Computed values

[collision theory for hard spheres 5 Å across] the gas-phase protolysis Ta(N(CH3)2)5 + HI → Ta(N(CH3)2)4I + HN(CH3)2 (remark: not checked against measurements; no saddle was found, and the real rate may be far lower): log10 of an upper bound on the high-pressure-limit rate coefficient in cm³ molecule⁻¹ s⁻¹ at 100 °C = -9.6, log10 of an upper bound on the high-pressure-limit rate coefficient in cm³ molecule⁻¹ s⁻¹ at 200 °C = -9.6, log10 of an upper bound on the high-pressure-limit rate coefficient in cm³ molecule⁻¹ s⁻¹ at 300 °C = -9.6, log10 of an upper bound on the high-pressure-limit rate coefficient in cm³ molecule⁻¹ s⁻¹ at 400 °C = -9.5
[collision-limit rate theory on ωB97M-V//ωB97X-D3(BJ)] the gas-phase protolysis Rh(hfac)(CO)2 + H2O2 → Rh(OOH)(CO)2 + Hhfac, Hhfac: hexafluoroacetylacetone (enol), hfac: hexafluoroacetylacetonate (remark: this method missed its lab check on rates; no saddle was found, and the real rate may be far lower; a second search found a slower path, over a saddle): log10 of an upper bound on the high-pressure-limit rate coefficient in cm³ molecule⁻¹ s⁻¹ at 100 °C = -22.4, log10 of an upper bound on the high-pressure-limit rate coefficient in cm³ molecule⁻¹ s⁻¹ at 200 °C = -19.2, log10 of an upper bound on the high-pressure-limit rate coefficient in cm³ molecule⁻¹ s⁻¹ at 300 °C = -17.1, log10 of an upper bound on the high-pressure-limit rate coefficient in cm³ molecule⁻¹ s⁻¹ at 400 °C = -15.6
[collision theory for hard spheres 5 Å across] gas-phase ligand exchange Sc(Me-amd)Cp2 + AlCl3 → ScCp2Cl + Al(Me-amd)Cl2, Me-amd: N,N'-dimethylacetamidinate (remark: not checked against measurements; no saddle was found, and the real rate may be far lower): log10 of an upper bound on the high-pressure-limit rate coefficient in cm³ molecule⁻¹ s⁻¹ at 100 °C = -9.6, log10 of an upper bound on the high-pressure-limit rate coefficient in cm³ molecule⁻¹ s⁻¹ at 200 °C = -9.6, log10 of an upper bound on the high-pressure-limit rate coefficient in cm³ molecule⁻¹ s⁻¹ at 300 °C = -9.5, log10 of an upper bound on the high-pressure-limit rate coefficient in cm³ molecule⁻¹ s⁻¹ at 400 °C = -9.5
[collision-limit rate theory on r2SCAN-D4//ωB97X-D3(BJ)] gas-phase conversion of In(NH₂)₂F to In(NH₂)₃ via protonolysis by NH₃ with release of HF (remark: the same calculation in ωB97M-V missed its lab check on rates; no saddle was found, and the real rate may be far lower): log10 of an upper bound on the high-pressure-limit rate coefficient in cm³ molecule⁻¹ s⁻¹ at 100 °C = -19.5, log10 of an upper bound on the high-pressure-limit rate coefficient in cm³ molecule⁻¹ s⁻¹ at 200 °C = -17.3, log10 of an upper bound on the high-pressure-limit rate coefficient in cm³ molecule⁻¹ s⁻¹ at 300 °C = -15.9, log10 of an upper bound on the high-pressure-limit rate coefficient in cm³ molecule⁻¹ s⁻¹ at 400 °C = -14.9
[collision-limit rate theory on PBE0-D3(BJ)//ωB97X-D3(BJ)] gas-phase conversion of Sc(CH₃O)Cl₂ to Sc(CH₃O)₂Cl via protonolysis by CH₃OH with release of HCl (remark: the same calculation in ωB97M-V missed its lab check on rates; no saddle was found, and the real rate may be far lower; the pair may be trapped as a complex): log10 of an upper bound on the high-pressure-limit rate coefficient in cm³ molecule⁻¹ s⁻¹ at 100 °C = -14.4, log10 of an upper bound on the high-pressure-limit rate coefficient in cm³ molecule⁻¹ s⁻¹ at 200 °C = -13.5, log10 of an upper bound on the high-pressure-limit rate coefficient in cm³ molecule⁻¹ s⁻¹ at 300 °C = -12.9, log10 of an upper bound on the high-pressure-limit rate coefficient in cm³ molecule⁻¹ s⁻¹ at 400 °C = -12.4
[collision-limit rate theory on r2SCAN-D4//ωB97X-D3(BJ)] the gas-phase ligand exchange TiH2Cl2 + BH3 → TiH3Cl + BH2Cl (remark: not checked against measurements; no saddle was found, and the real rate may be far lower; the pair may be trapped as a complex): log10 of an upper bound on the high-pressure-limit rate coefficient in cm³ molecule⁻¹ s⁻¹ at 100 °C = -25.0, log10 of an upper bound on the high-pressure-limit rate coefficient in cm³ molecule⁻¹ s⁻¹ at 200 °C = -21.5, log10 of an upper bound on the high-pressure-limit rate coefficient in cm³ molecule⁻¹ s⁻¹ at 300 °C = -19.3, log10 of an upper bound on the high-pressure-limit rate coefficient in cm³ molecule⁻¹ s⁻¹ at 400 °C = -17.7
[collision-limit rate theory on CCSD(T)//ωB97X-D3(BJ)] ligand-exchange pathway from CuI + SiH₂Cl₂ to CuH + SiHCl₂I in the gas phase (remark: not checked against measurements; no saddle was found, and the real rate may be far lower; a second search found a slower path, over a saddle): log10 of an upper bound on the high-pressure-limit rate coefficient in cm³ molecule⁻¹ s⁻¹ at 100 °C = -21.9, log10 of an upper bound on the high-pressure-limit rate coefficient in cm³ molecule⁻¹ s⁻¹ at 200 °C = -19.3, log10 of an upper bound on the high-pressure-limit rate coefficient in cm³ molecule⁻¹ s⁻¹ at 300 °C = -17.5, log10 of an upper bound on the high-pressure-limit rate coefficient in cm³ molecule⁻¹ s⁻¹ at 400 °C = -16.3
[collision-limit rate theory on ωB97M-V//ωB97X-D3(BJ)] gas-phase ligand exchange TiH2CpCl + SiH4 → TiH3Cp + SiH3Cl (remark: not checked against measurements; no saddle was found, and the real rate may be far lower; one step's saddle wasn't found in DFT): log10 of an upper bound on the high-pressure-limit rate coefficient in cm³ molecule⁻¹ s⁻¹ at 100 °C = -25.8, log10 of an upper bound on the high-pressure-limit rate coefficient in cm³ molecule⁻¹ s⁻¹ at 200 °C = -22.0, log10 of an upper bound on the high-pressure-limit rate coefficient in cm³ molecule⁻¹ s⁻¹ at 300 °C = -19.5, log10 of an upper bound on the high-pressure-limit rate coefficient in cm³ molecule⁻¹ s⁻¹ at 400 °C = -17.8